Computed values

At the HISS level, LiFeAl2O6(010) surface (C2/m) (12.6 Å thick film) (remark: not the ground state) shows a computed electronic band gap of 3.00 eV. According to HSEsol+SOC, a (100)-oriented slab of NbIr2Cu (thickness ≈ 8 Å, indexed as {110} in the underlying tetragonal cell, Ag substituted for the outermost Cu) has a computed electronic band gap of 0.00 eV. At the r²SCAN level, W3P2N (P-62c) shows a calculated density of 13.16 g/cm3, an average nearest-neighbour interatomic distance of 2.371 Å, a cell parameter a of 5.425 Å, a lattice constant c of 6.214 Å, an average distance d_avg from N to the 6 nearest atoms of 2.357 Å and an average distance d_avg from P to the 6 nearest atoms of 2.399 Å. According to PBEsol, Cu_Zn (3-fold site) in Ca3RhZn3 (P-1) (1 out of 12) has a substitutional energy of 0.71 eV.